Crystal & Space group & Case & Functional & Result \\
\hline
Au1 Pb1 Pd1 & Cmcm & (010) face & learned potential, on a structure that it relaxed and DFT didn't & C adsorption energy from a machine-learned potential (geometry optimized with that potential, not DFT) 4.345 eV; MLIP adsorption energy of CH3 at the MLIP-relaxed geometry, without DFT relaxation 1.37 eV; MLIP adsorption energy of C relative to that of CH3 (MLIP-relaxed structure, no DFT relaxation) 2.98 eV \\
Co1 La1 Sb2 & P4/nmm & (101) face, slab: large & learned potential, on a structure that it relaxed and DFT didn't & C adsorption energy from a machine-learned potential (geometry optimized with that potential, not DFT) 2.35 eV; O adsorption energy from a machine-learned potential (geometry optimized with that potential, not DFT) -1.54 eV; ΔΔE_ads(C − O) with both relaxation and energies from a machine-learning interatomic potential and no DFT relaxation 3.886 eV \\
Co2 Si1 V1 & Fm-3m & (110) face, slab: large & learned potential, on a structure that it relaxed and DFT didn't & C adsorption energy from a machine-learned potential (geometry optimized with that potential, not DFT) 1.04 eV; O adsorption energy from a machine-learned potential (geometry optimized with that potential, not DFT) -1.52 eV; ΔΔE_ads(C − O) with both relaxation and energies from a machine-learning interatomic potential and no DFT relaxation 2.557 eV \\
NiBeP & Pnma & (201) surface, slab: large & learned potential, on a structure that it relaxed and DFT didn't & C adsorption energy from a machine-learned potential (geometry optimized with that potential, not DFT) 3.51 eV; O adsorption energy from a machine-learned potential (geometry optimized with that potential, not DFT) -0.58 eV; ΔΔE_ads(C − O) with both relaxation and energies from a machine-learning interatomic potential and no DFT relaxation 4.094 eV \\